We ran r2SCAN on HSE06 geometries on the Ga_{Ge}–S_{Ge} pair in Ge (at the measured lattice, charge 0, spin 1/2, about C3v symmetry, nucleus: Ge with 4 Ge at 2.45 Å, 7.94 Å from the atom with the most spin, mean of 6 alike) (remark: the cell is far too small for this state; sensitive to the k-mesh; the isotropic part lacks core polarization) and found that its ⁷³Ge isotropic HF parameter a is -12.9 MHz and its uniaxial part (A∥ − A_iso)/2 of the Ge-73 hyperfine tensor is -0.28 MHz.